tetragonal SrMgGaGe2 (space group I-4m2); PET-MAD-S 1.6 (machine-learned potential) (remark: without LO-TO splitting); highest Γ-point phonon frequency 264 cm-1